Calculated properties

Compound, Symmetry, System, Theory, Remark, Result
Nb4N3, I4/mmm, "Fe on Nb's site, the lowest of the inequivalent sites", r2SCAN, not checked against measurements, "Fe impurity formation energy, referenced to bulk Fe and bulk Nb 1.97 eV"
amorphous SiOₓ with x = 1.75 (modelled as Si40O70), -, "one N2 molecule, at one cell's lowest site, centred 3.4 Å from the nearest atom of the undisturbed glass, closest contact N to O 3.31 Å", PBE0-D3(BJ) on r2SCAN+rVV10 geometries, not checked against measurements; the glass is a bond-switching model, "ΔE_sol (free gas → dissolved state, negative if exothermic) -0.32 eV"
NbSi2, P6222, "La on Si's site, rich limits set by the pure elements or spontaneous vacancies, ignoring other compounds", RPBE on r2SCAN geometries, not checked against measurements, "defect formation energy of dissolved La, Nb-rich chemical potentials, bulk La reference 3.50 eV; defect formation energy of dissolved La, Si-rich chemical potentials, bulk La reference 4.29 eV"
amorphous GeSe2, -, "one HCl molecule, at one cell's lowest site, centred 3.39 Å from the nearest atom of the undisturbed glass, closest contact H to Se 2.34 Å", PBE0-D3(BJ) on r2SCAN+rVV10 geometries, not checked against measurements; a learned potential made the glass, "ΔE_sol (free gas → dissolved state, negative if exothermic) -0.52 eV"
single interstitial Ru atom in a-SrTiO3, -, "q = +3, midgap Fermi level, mean over the most stable site in each supercell", r2SCAN+rVV10 on r2SCAN geometries, not checked against measurements; a learned potential made the glass, solution energy with bulk ruthenium as the reference state 1.69 eV; E_sol (ref. free Ru atom) -4.98 eV
Ta4N5, I4/m, "Ga on N's site, the lowest of the inequivalent sites, rich limits set by the pure elements or spontaneous vacancies, ignoring other compounds", optB86b-vdW on r2SCAN geometries, not checked against measurements, "defect formation energy of dissolved Ga, Ta-rich chemical potentials, bulk Ga reference 2.52 eV; defect formation energy of dissolved Ga, N-rich chemical potentials, bulk Ga reference 4.56 eV"
WN, "Pm-3m, #221", "bismuth at the nitrogen position, Δμ_i ≤ 0 and vacancy E_f ≥ 0 as the only bounds on the rich limits, no limits from other compounds", r2SCAN, not checked against measurements, "defect formation energy of dissolved Bi, W-rich chemical potentials, bulk Bi reference 8.88 eV; defect formation energy of dissolved Bi, N-rich chemical potentials, bulk Bi reference 9.84 eV"
single interstitial In atom in a-Ga2O3, -, "q = +3, midgap Fermi level, mean over the most stable site in each supercell", r2SCAN+rVV10 on r2SCAN geometries, not checked against measurements; a learned potential made the glass, solution energy with bulk indium as the reference state -2.68 eV; E_sol (ref. free In atom) -5.33 eV